Within r2SCAN on r2SCAN+rVV10 geometries, one CO molecule in OSG (SiCOH) with one methyl group per three Si atoms (modeled as Si30C10O55H30) (remark: not checked against measurements; the glass is a bond-switching model; in some cells the gas only turns or shifts at the saddle, or the top is approximate, as no saddle converged, or a lower site may be missing, or a lower path may be missing) is found to have a barrier to diffusion (highest point of the easiest path through the glass, relative to the lowest site, median over 5 cells) of 0.72 eV.
Within r2SCAN on r2SCAN+rVV10 geometries, one H2 molecule in amorphous-phase Al2SiO5 (at one cell's bottleneck, in a ring of 5 Al, 1 Si and 6 O atoms, centred 1.75 Å from the nearest atom of the undisturbed glass, closest contact H to O 1.90 Å) (remark: not checked against measurements; a learned potential made the glass; counted from a lower form of the glass) is found to have a barrier to diffusion (highest point of the easiest path through the glass, relative to the lowest site) of 1.30 eV.
Within r2SCAN+rVV10, one CH4 molecule in hydrogenated amorphous SiCN with 21 atomic percent hydrogen (simulated as Si46N32C26H28) (remark: not checked against measurements; the glass is a bond-switching model; for the intact gas, which may also react with the glass; in some cells counted from a lower form of the glass) is found to have a barrier to diffusion (highest point of the easiest path through the glass, relative to the lowest site, median over 5 cells) of 2.85 eV and a barrier to diffusion with zero-point energy (highest point of the easiest path through the glass, relative to the lowest site, median over 5 cells) of 2.94 eV.
One CH4 molecule in amorphous SiBCN (hydrogen content 8 at.%, cell composition Si28B24N54C8H10) (at one cell's bottleneck, in a ring of 4 Si, 3 B and 7 N atoms, centred 1.54 Å from the nearest atom of the undisturbed glass, closest contact H to B 1.56 Å) was studied in rev-vdW-DF2 on r2SCAN+rVV10 geometries (remark: not checked against measurements; the glass is a bond-switching model; for the intact gas, which may also react with the glass; counted from a lower form of the glass), where its barrier to diffusion (highest point of the easiest path through the glass, relative to the lowest site) equals 4.71 eV.
Within rev-vdW-DF2 on r2SCAN+rVV10 geometries, one triplet O2 molecule in hydrogenated amorphous carbon (a-C:H, 36 at.% H, C96H54 cell) (at one cell's bottleneck, in a ring of 21 C atoms, centred 1.44 Å from the nearest atom of the undisturbed glass, closest contact O to H 1.94 Å) (remark: not checked against measurements; the glass is a bond-switching model; the search can miss sites where the gas takes an electron or reacts; another electronic state may be lower) is found to have a barrier to diffusion (highest point of the easiest path through the glass, relative to the lowest site) of 1.40 eV.
Within r2SCAN+rVV10, one NO molecule in OSG network (SiCOH) of composition Si32C16O48H32 whose bridging units are 25% CH2 (at one cell's bottleneck, in a ring of 8 Si, 2 C and 6 O atoms, centred 1.35 Å from the nearest atom of the undisturbed glass, closest contact O to H 2.33 Å) (remark: not checked against measurements; the glass is a bond-switching model; the search can miss sites where the gas takes an electron or reacts; a lower site may be missing) is found to have a barrier to diffusion (highest point of the easiest path through the glass, relative to the lowest site) of 0.63 eV.
One Xe atom in Si44N62H26 supercell representing amorphous SiN:H with 20 at% H (at one cell's bottleneck, in a ring of 7 Si and 7 N atoms, centred 1.38 Å from the nearest atom of the undisturbed glass, closest contact Xe to H 2.28 Å) was studied in r2SCAN on r2SCAN+rVV10 geometries (remark: not checked against measurements; the glass is a bond-switching model; bonds of the glass change; counted from a lower form of the glass), where its barrier to diffusion (highest point of the easiest path through the glass, relative to the lowest site) equals 5.58 eV.